First-principles data

According to r²SCAN+rVV10, WB2S4 (P-6) has a magnetic moment per atom of 0.00 Bohr magnetons per atom.

At the r²SCAN level, TaV2C2 (R-3m) shows a magnetic moment per atom of 0.00 Bohr magnetons per atom.

At the r²SCAN+rVV10 level, Al6AsP5 (Cm) shows a magnetic moment per atom of 0.00 Bohr magnetons per atom.

At the r²SCAN level, LiIrCuZn3 (P3m1) shows a magnetic moment per atom of 0.00 Bohr magnetons per atom.

At the r²SCAN level, ZnGa3ON3 (P1) shows a magnetic moment per atom of 0.00 Bohr magnetons per atom.

According to r²SCAN, ordered Sn0.5Ge0.5O2 (Pbcn) has a magnetic moment per atom of 0.00 Bohr magnetons per atom.

According to HSE, Li11Nb3WO15(O2) (Cm) has a magnetic moment per atom of 0.00 Bohr magnetons per atom.

According to r²SCAN, Ta3AsS6 (P6_3) has a magnetic moment per atom of 0.00 Bohr magnetons per atom.

At the r²SCAN level, Ta5Ag (Cmmm) shows a magnetic moment per atom of 0.00 Bohr magnetons per atom.

According to r²SCAN, Ir7Si4 (R-3m) has a magnetic moment per atom of 0.00 Bohr magnetons per atom.

According to r²SCAN, TlGaTi4O10 (I4/m) has a magnetic moment per atom of 0.00 Bohr magnetons per atom.

According to r²SCAN, Ca2MgHg3O6 (P63/mcm) has a magnetic moment per atom of 0.00 Bohr magnetons per atom.